Calculated properties

Q: What does r2SCAN meta-GGA give for a Ga atom (bonded to 4 O; 3.40 Å from the defect) at interstitial H (charge -1; as H on metal; nearest metals Zn at 1.6 Å, Zn at 1.7 Å, Ga at 3.1 Å, In at 3.3 Å and In at 3.3 Å) in amorphous In-Ga-Zn oxide (In:Ga:Zn = 3:1:2) (remark: such values missed their lab check; a learned potential made the glass; usually not the lowest form at this charge)?
A: The ⁷¹Ga NMR quadrupolar coupling parameter C_Q is 10.6 MHz and the ηQ is 0.53.

Q: What does rev-vdW-DF2 give for AlBr(ads) → Al(ads) + Br(ads) on Al₃Ti(110) (Al termination) (remark: this method puts whole depositions too far uphill)?
A: The ΔE of reaction with adsorbates at infinite separation is 0.22 eV.

Q: What does r2SCAN meta-GGA give for V_O with 2 Al replacing 2 adjacent Hf near the a-HfO₂/a-In₂O₃ interface (0.0 Å from interface 1 on the amorphous HfO₂ side) (remark: one site in one model; shallow levels aren't counted; the defect moves or rebonds away from this site; a nearby site is lower; a lower state of another sort isn't counted)?
A: The q(EF = E_VBM), a-In₂O₃ is 2 e and the stable charge state at the CBM of amorphous In₂O₃ is 0.00 e.

Task: estimate the LAK ΔSCF on r2SCAN geometries result for an In atom (with a share of the trapped electrons; neighbours O at 2.10, 2.37 and 2.41 Å; nearest metal In at 3.01 Å; 1.69 Å from the defect) at an O vacancy (charge 0; the missing O was bonded to 3 In and 1 Zn; nearest metals In at 1.7 Å, In at 1.9 Å, Zn at 2.2 Å, In at 2.7 Å and In at 3.5 Å) in amorphous multicomponent oxide with In, Ga and Zn cations in a mole ratio of 5:1:3 (remark: not checked against measurements; a learned potential made the glass).
Answer: In 3d chemical shift in binding energy, referenced to the average of all In sites in the defect-free film 0.00 eV

Task: estimate the r2SCAN+rVV10 result for an unsupported 8-cation-layer slab model of the (011̄2) surface of α-Ga₂O₃ (corundum, R3̄c) (indexed in a 5.0 × 5.0 × 13.4 Å basis, double-sided H₂O adsorption, 3 per side per 27 Å² cell) (remark: not checked against measurements; some molecules are loosely bound and turn easily; sensitive to the arrangement of H; the k-mesh can miss a band edge).
Answer: mean ionization potential (IP) of the top and bottom surfaces 7.91 eV, χ (mean of both faces) 4.46 eV and calculated band-gap energy (counting any surface states) 3.45 eV

Q: What does r2SCAN+rVV10 give for monoclinic (P21/c) HfO2 with Ti on 6.25% of the cation sites (clamped to the polar phase's (001) plane at -2% biaxial strain, in its own lowest orientation, one quasi-random Hf30Ti2O64 cell)?
A: The mean net Bader charge of Ti is 2.35 e, the mean net Bader charge of Hf is 2.71 e and the mean net Bader charge of O is -1.35 e.

Task: estimate the LDA on r2SCAN+rVV10 geometries result for an antipolar Pbca HfO₂ (100) slab in vacuum (6 cation layers) (indexed in a 10.0 × 5.2 × 5.0 Å basis, double-sided H₂O adsorption, 2 per side per 26 Å² cell) (remark: not checked against measurements; sensitive to the arrangement of H).
Answer: unsigned vacuum potential jump ΔV_vac between opposite faces 0.00 eV

Task: estimate the BEEF-vdW on rescaled rev-vdW-DF2 geometries result for Mg in place of one Co atom 1.9 Å below the ferromagnetic Co(0001) surface (remark: the same calculation in rev-vdW-DF2 missed its lab check on pure metals).
Answer: Mg_Co defect formation energy (μ_Mg from solid Mg, μ_Co from ferromagnetic bulk Co) 0.78 eV and seg. energy (ref. like site at depth 4.0 Å, negative favors this site) 0.05 eV

Task: estimate the r2SCAN meta-GGA result for Li on Zn's site next to W on In's site in InGaZnO4 (P2/m) (with its cations ordered, in its lowest form at each charge) (remark: not checked against measurements).
Answer: algebraically smallest eigenvalue of Pij, the elastic dipole tensor, in the +2 charge state with EF at the valence-band edge (positive if the crystal expands) -7.5 eV, middle eigenvalue of the elastic dipole tensor, charge state +2, EF at the valence band maximum (positive for lattice expansion) 2.5 eV and P_max(q = +2, EF = E_VBM), largest eigenvalue of the elastic dipole tensor (positive = expansion) 11.5 eV

Q: What does r2SCAN + Landauer transport give for the Σ79 (10 7 3)[-111] symmetric tilt grain boundary in bcc W (remark: this method missed its lab check; may not be converged)?
A: The AR is 1.31 fΩ m², the R̄ is 52.0 % and the area-normalized Landauer conductance is 0.3969 ×10¹⁵ S/m².

Q: What does transition-state theory on optB88-vdW//r2SCAN+rVV10 give for the reaction [C2F3O2]* + Ru(tmm)(CO)3 → [C2F3O2]Ru(tmm)(CO)2* + CO (Ru(tmm)(CO)3 = tricarbonyl(trimethylenemethane)ruthenium) at a full inhibitor layer of CF3COOH (bound by CF3COOH → C2O2F3* + ½ H2; 6.3 per nm²) on bare Ru(0001) slab (1.57 nm² periodic slab, gas held at 10 Pa) (remark: not checked against measurements; a higher saddle may lie on the way; a spectator ligand has slipped on or left its metal; with estimated vibrations)?
A: The log10 of the net turnover frequency in s⁻¹ at 150 °C, neglecting competing reactions is -31.7, the log10 of the net turnover frequency in s⁻¹ at 250 °C, neglecting competing reactions is -25.9 and the log10 of the net turnover frequency in s⁻¹ at 350 °C, neglecting competing reactions is -21.9.

Q: What does harmonic transition-state theory on r2SCAN+rVV10//rev-vdW-DF2 give for H atom transfer from adsorbed CH₃C(CH₂)CH₂ to the Al-terminated RuAl(100) surface, leaving CH₃C(CH)CH₂* (remark: the same calculation in rev-vdW-DF2 missed its lab check on barriers)?
A: The log10(k1/s⁻¹), forward step, T = 200 °C is -1.7, the log10(k1/s⁻¹), forward step, T = 300 °C is 0.9, the log10(k1/s⁻¹), forward step, T = 400 °C is 2.7 and the 300 °C reverse rate constant per site at unit coverages, log10(k/s⁻¹) is 8.3.

Task: estimate the DFT-LDA result for Mg-substituted polar orthorhombic Hf₀.₅Zr₀.₅O₂ with Mg on 6.25% of cation sites and 3.12% of the O sites vacant to compensate it ((001) epitaxial film, +2% biaxial strain, alloy modeled by one Hf₁₅Zr₁₅Mg₂O₆₂ SQS) (remark: not checked against measurements).
Answer: lattice constant a 5.270 angstrom, lattice parameter b 5.102 angstrom and c-axis lattice parameter 4.967 angstrom

Task: estimate the HSE06 + transition-state theory with r2SCAN prefactors result for H_i in a-In-Ga-Zn-O (In:Ga:Zn = 1:3:2) (sample #6, 168 atoms) (remark: a learned potential made the glass; the activation energy is too high, to judge by measurements).
Answer: log₁₀ Dq (cm² s⁻¹), q = +1, at 100 °C -16.3, log₁₀ Dq (cm² s⁻¹), q = +1, at 200 °C -12.9, log₁₀ Dq (cm² s⁻¹), q = +1, at 300 °C -10.7 and log₁₀ Dq (cm² s⁻¹), q = +1, at 400 °C -9.2

Task: estimate the ωB97M-V//ωB97X-D3(BJ) result for the gas-phase dissociation Al(CF3)Cl2⁻ → AlCl2⁻ + CF3 (remark: not checked against measurements).
Answer: fragmentation energy at 0 K 2.48 eV

Q: What does DD-PBE0 on HSE06 geometries give for a vacancy in Si-I (charge +1, spin 1/2, about D2d symmetry, nucleus: Si with 3 Si at 2.34 to 2.40 Å, with the most spin, mean of 4 alike) (remark: the ground state is unsure; may not be the lowest state of this charge; not fully relaxed; not the lowest state that a search found; the isotropic part lacks core polarization)?
A: The isotropic part of the ²⁹Si hyperfine tensor is -102 MHz and the ²⁹Si anisotropic hyperfine parameter b (with A∥ = a + 2b) is -15.6 MHz.